[RPBE ΔSCF on r²SCAN+rVV10 geometries] bare Pt(111), C atom (in C8H10O2Ru; bonded to 3 C and Ru; one of 2 alike) of the adsorbed product of the step Ru(dmbd)(CO)3 → Ru(dmbd)(CO)2* + CO* (dmbd = 2,3-dimethylbutadiene), coverage 0.94 per nm² (remark: not checked against measurements; the program warned about the relaxation's electronic state; the product may have lower forms; a charge-transfer final state, so the main line may lie higher): core-level C 1s binding-energy shift (relative to C bonded to 3 C and Ru in gaseous Ru(dmbd)(CO)3, after adding the adsorbate-free surface's work function) = -0.79 eV
[r²SCAN ΔSCF on r²SCAN+rVV10 geometries] α-cristobalite SiO2(101) surface with 4.9 single silanol groups per nm², C atom (in C12H15Hf; bonded to H, 2 C and Hf; one of 8 alike) of the adsorbed product of the step O-Hf(MeCp)2(OMe)* → O-HfH(MeCp)2* + H2C=O (earlier: Hf(MeCp)2Me(OMe) binds at O-H and loses Me as CH4), 0.61 nm⁻² coverage (remark: not checked against measurements; the product may have lower forms): core-level C 1s binding-energy shift (relative to C bonded to H, 2 C and Hf in gaseous Hf(MeCp)2Me(OMe), 1.42, 1.42 and 2.50 Å from its heavy neighbours) = 0.45 eV, initial-state part of the C 1s shift (relative to C bonded to H, 2 C and Hf in gaseous Hf(MeCp)2Me(OMe), 1.42, 1.42 and 2.50 Å from its heavy neighbours) = 0.93 eV, final-state (screening) part of the C 1s shift (relative to C bonded to H, 2 C and Hf in gaseous Hf(MeCp)2Me(OMe), 1.42, 1.42 and 2.50 Å from its heavy neighbours) = -0.48 eV
[PBEsol ΔSCF on r²SCAN+rVV10 geometries] pristine molybdenum (110) substrate, C atom (in C12H11Mo; bonded to H, 2 C and Mo, and to Mo of the surface; C-C 1.43 to 1.45 Å, C-Mo 2.22 Å, C-surface Mo 2.35 Å) of reacted Mo(C6H6)2 (split into C12H11Mo (on Mo) and H (on Mo)), 0.89 nm⁻² coverage (remark: not checked against measurements; other products may be lower): core-level C 1s binding-energy shift (relative to C bonded to H, 2 C and Mo in gaseous Mo(C6H6)2, after adding the adsorbate-free surface's work function) = -0.55 eV
[r²SCAN ΔSCF on r²SCAN+rVV10 geometries] bare Ru(0001), C atom (bonded to O and 2 C, and to Ru of the surface; C-O 1.39 Å, C-C 1.47 to 1.52 Å, C-surface Ru 2.19 Å) of intact adsorbed hexafluoroacetylacetone (enol), coverage 0.99 per nm² (remark: not checked against measurements): core-level C 1s binding-energy shift (relative to C bonded to O and 2 C in gaseous Hhfac, 1.23, 1.43 and 1.54 Å from its heavy neighbours, after adding the adsorbate-free surface's work function) = -4.19 eV, initial-state part of the C 1s shift (relative to C bonded to O and 2 C in gaseous Hhfac, 1.23, 1.43 and 1.54 Å from its heavy neighbours, after adding the adsorbate-free surface's work function) = -0.97 eV, final-state (screening) part of the C 1s shift (relative to C bonded to O and 2 C in gaseous Hhfac, 1.23, 1.43 and 1.54 Å from its heavy neighbours, after adding the adsorbate-free surface's work function) = -3.22 eV
[HSE06 ΔSCF on r²SCAN+rVV10 geometries] bare amorphous InGaZnO4 substrate, C atom (in C6H16NSi; bonded to H, 2 C and N; one of 2 alike) of reacted SiH3(NiPr2) (split into C6H16NSi (on Ga and O) and H (on Zn)), 0.86 nm⁻² coverage (remark: not checked against measurements; one small patch, and a learned potential made the glass; other products may be lower): core-level C 1s binding-energy shift (relative to C bonded to H, N and 2 C in gaseous SiH3(NiPr2)) = 0.81 eV
[r²SCAN ΔSCF on r²SCAN+rVV10 geometries] pristine cobalt (0001) substrate, C atom (bonded to 3 H and N; one of 2 alike) of intact adsorbed SiMe3(NMe2), 1.19 nm⁻² coverage (remark: not checked against measurements): C 1s BE shift from C attached to 3 H and one N in TMSDMA vapor, after addition of the adsorbate-free substrate's work function = -0.62 eV, C 1s BE shift (initial-state only, adsorbate-free surface WF added, vs. C bound to 3 H and N in TMSDMA gas) = 1.71 eV, final-state contribution to the C 1s core-level shift relative to C bonded to 3 H and N in gas-phase SiMe3(NMe2) (work function of the adsorbate-free surface added) = -2.33 eV
[r²SCAN ΔSCF on r²SCAN+rVV10 geometries] amorphous Si3N4 with 4.3 NH2 and 4.3 NH per nm², C atom (bonded to H, 2 C and Zr; one of 5 alike) of intact adsorbed ZrCp(NMe2)3, coverage 0.86 per nm² (remark: not checked against measurements; one small patch, and a learned potential made the glass; the surface is metastable, as it has a lower form; partly dissociated, with a bond stretched by over 18%; a bond of the surface opens): core-level C 1s binding-energy shift (relative to C bonded to H, 2 C and Zr in gaseous ZrCp(NMe2)3) = -0.31 eV, initial-state part of the C 1s shift (relative to C bonded to H, 2 C and Zr in gaseous ZrCp(NMe2)3) = 0.51 eV, final-state (screening) part of the C 1s shift (relative to C bonded to H, 2 C and Zr in gaseous ZrCp(NMe2)3) = -0.82 eV
[PBEsol ΔSCF on r²SCAN+rVV10 geometries] bare monoclinic HfO2(-111), C atom (bonded to 2 O, and to O and Hf of the surface) of intact adsorbed CO2, coverage 0.76 per nm² (remark: not checked against measurements; less sure, as electrons probably drifted into a level that the hole pulls down): C 1s binding energy shift relative to C bonded to 2 O in gas-phase CO2 = -2.77 eV
[HSE06 ΔSCF on r²SCAN+rVV10 geometries] bare Si(100), with buckled dimers (p(2×2)), C atom (bonded to 3 H and Al; one of 2 alike) of intact adsorbed AlMe2(OiPr), coverage 0.85 per nm² (remark: not checked against measurements; at best metastable, as a reacted form is lower): shift in C 1s binding energy from that of C bonded to 3 H and Al in dimethylaluminum isopropoxide (DMAI) vapor = -1.31 eV
[HSE06 ΔSCF on r²SCAN geometries] 4H-SiC [P63mc], vacancy of C next to interstitial H, 4H polytype, charge +3, on the C site with 4 Si at 1.89 Å, atom: C with 4 Si at 1.82 to 1.94 Å, 3.1 Å from the defect (remark: such values missed their lab check): C 1s BE shift referenced to the same crystallographic site in the pristine host = 1.48 eV, C 1s core-level binding energy shift relative to the average over C sites in the perfect crystal = 1.51 eV
[r²SCAN ΔSCF on r²SCAN+rVV10 geometries] bare α-Al2O3(0001), C atom (in C4H10AlO; bonded to H, O and 2 C) of reacted AlMe2(OiPr) (split into C4H10AlO (on Al and O) and CH3 (on Al)), coverage 0.73 per nm² (remark: not checked against measurements; other products may be lower): C 1s XPS chemical shift vs. C bonded to H, O and 2 C in gaseous dimethylaluminium isopropoxide = 0.19 eV, initial-state part of the C 1s shift (relative to C bonded to H, O and 2 C in gaseous AlMe2(OiPr)) = 1.02 eV, final-state (screening) part of the C 1s shift (relative to C bonded to H, O and 2 C in gaseous AlMe2(OiPr)) = -0.83 eV